Calculated properties

Rh4PtAl5 (P4/mmm), (110) surface, 4.2 Å film / PBEsol / vacuum work function: 4.89 eV
TaWS2Se2 (Cm), sheet, 1 layer / r2SCAN+SOC (remark: doubtful) / vacuum work function: 5.84 eV
Au4InSnSb2 (I4/mmm), (100) surface, 8.5 Å film / MS-B86bl / vacuum work function: 4.28 eV
Fe2PtPdNi2 (P4/mmm), (101) surface, 5.1 Å film / HSE12s (remark: doubtful: the run may have ended in a false, metastable or unconverged electronic or spin state) / vacuum work function: 4.26 eV
IrMnTi₄, slab model of the (110) surface, approx. thickness 8 Å, Co instead of the outermost Ir / PBEsol / vacuum work function: 4.16 eV
GeS₂Sc₃, slab model of the (001) surface, parent-cubic {110} orientation, thickness of about 11 Å, with replacement of the outermost scandium by yttrium / PBEsol / vacuum work function: 2.45 eV
Cu₂Si₂Yb (I4/mmm), (100)-oriented surface, 5.9 Å thick film / LDA / vacuum work function: 4.41 eV
ordered Zr₀.₅Ti₀.₅Si₂ (Pmma), (100)-oriented surface, 7.2 Å thick film / HSE06 / vacuum work function: 4.36 eV
Mg₂MnNi₃ (P6₃/mmc), (10-10)-oriented surface, 4.2 Å thick film / PBEsol / vacuum work function: 3.91 eV
Ag₂InZn (I4/mmm), (100)-oriented surface, 8.3 Å thick film / LDA / vacuum work function: 4.57 eV
La2AuGe (P4/mmm), (110) surface, 5.1 Å film / r2SCAN / vacuum work function: 3.00 eV
Bi₂Sc₆Zn (P-62m), (10-10)-oriented surface, 6.7 Å thick film / PBEsol / vacuum work function: 3.50 eV
BaBi₂In₃ (C2/m), (001)-oriented surface, 7.9 Å thick film / v2-sregTM / vacuum work function: 2.93 eV
InPt₂Sc (P4/mmm), (110)-oriented surface, 17.0 Å thick film / r2SCAN / vacuum work function: 4.29 eV
Ta₅W₃ (P4/mmm), (110)-oriented surface, 4.6 Å thick film / r2SCAN+SOC / vacuum work function: 4.67 eV
Al₂Pd₅ (C2/c), (001)-oriented surface, 10.7 Å thick film / HSE06 / vacuum work function: 4.52 eV